Computed values

Calculations on ZrNbSe2 (P-6m2, #187) with r²SCAN yield an atomic volume of 18.9 A^3/atom. Calculations on K2GeSe2 (P21/m, #11) with r²SCAN+rVV10 yield a ρ_calc of 3.40 g/cm^3, a cohesion energy of 3.29 eV/atom and an electronic DOS g(EF) of 0.055 per eV per atom. Calculations on Mg3V2O8 (R-3m) with r²SCAN yield a ρ_calc of 3.53 g/cm^3, an energy above the lowest-energy combination of other phases of 19 meV per atom and a cohesion energy of 5.68 eV/atom. In the lab, Mg3V2O8 (orthorhombic, Cmce) shows a density of 3.473 g/cm³ (calculated from X-ray cell). With r²SCAN, we obtain for TlLaO3 (Pnma, #62) a formation energy from the elements of -2.23 eV/atom. Calculations on Zn2Si2As3P (C2) with r²SCAN yield an atomic volume of 20.8 A^3/atom. Calculations on TlFeS2 (C2/m, #12) with r²SCAN yield a magnetic moment per atom of 0.00 μB/atom. With r²SCAN+U, we obtain for CuO (P42/m, #84) (temperature: 300, grain: 50) a four-phonon contribution to the total scattering rate of heat-carrying phonons at 300 K (BTE, r2SCAN+U) of 4.0 %, a mean free path at which the normalized cumulative κph reaches 0.5 at 300 K in r²SCAN+U BTE calculations of 106.3 nm and a fraction of bulk lattice thermal conductivity retained at a grain size of 50 nm (300 K, r2SCAN+U) of 41 %. With r²SCAN, we obtain for the (01-12) facet of NbW3 (R-3m, #166) a workfunction of 3.81 eV.